Calculated properties

Calculations on indium orthovanadate-III (element: Cu) with the filling of voids (r2SCAN) yield a number of Cu atoms inserted per formula unit of 1.

With r2SCAN+rVV10, we obtain for a HgTb₆Se₄(101̄) slab (space group C2/m, #12) a WF of 3.26 eV.

With r2SCAN, we obtain for a Fe₂LaGe₂(103) slab (space group I4/mmm, #139) a WF of 3.80 eV.

Calculations on a neutral V_{S} center in CuAg₂AsS₄ (space group I4̄2m, #121) with HSE06 yield an energy to create a vacancy of the most electronegative constituent of 0.52 eV and a change in total supercell magnetisation on introducing a vacancy of 0.00 μB.

With r2SCAN, we obtain for NiScLaP₂ (space group P6₃mc, #186) an E_form of -1.49 eV per atom.

Calculations on ordered Mg₀.₇₅Hg₀.₂₅S (space group I4̄2m, #121) with r2SCAN+rVV10 yield a shear modulus of 19 GPa and a Young's modulus (Y) of 51 GPa.

With r2SCAN+rVV10, against HSE06's band edges, we obtain for As on S's site in SrSI (space group C2/m) a defect donor level below the conduction band edge of 2.49 eV, an acceptor transition level relative to the valence band maximum of 1.88 eV and a depth of the defect's deepest level from the nearer band edge of 1.80 eV.

With r2SCAN+rVV10, we obtain for LaRbSe₂ (space group R3̄m, #166) an E_form of -2.09 eV per atom.

With LDA, we obtain for ZrGe2O6 (space group Pbcn) an E_form of -2.61 eV per atom.

With r2SCAN+rVV10, we obtain for yttrium hypocarbide electride (space group R3̄m, #166) an E_form of -0.42 eV per atom.

With r2SCAN+rVV10, we obtain for Ga₃NiCa₄ (space group Pmm2, #25) a density ρ of 3.59 g/cc, an energy above the convex hull of competing phases of 54 meV atom⁻¹, an E_coh per atom of 3.27 eV per atom and a D(E_F) of 0.54 per eV per atom.

With r2SCAN, we obtain for a Ni₆FeTi(201) slab (space group P4/mmm, #123) a r²SCAN adsorption energy E_ads of molecularly adsorbed CO₂ of -1.56 eV.

Calculations on ordered Al₂Ge₁.₇₅Si₀.₂₅O₇ (space group P1, #1) with HSE06 yield an E_form of -2.44 eV per atom.

With r2SCAN+rVV10, we obtain for a cubic cesium cadmium tribromide(310) slab a surface energy σ of 0.30 J m⁻².

With r2SCAN, we obtain for PdHf₂Sb₃ (space group P4̄m2, #115) an elongation of the Wulff shape of 1, a flatness of the equilibrium crystal shape of 1.318, a Wulff area fraction of the main facet family of 37 %, an average surface energy of the equilibrium crystal shape of 0.90 J m⁻², a nanoparticle formation energy (size 5 nm) of -0.375 eV per atom and a sphericity of the Wulff shape of 0.93.

With r2SCAN, we obtain for a TiHf₂O₆(310) slab (space group Pbcn, #60) a surface energy σ of 1.47 J m⁻².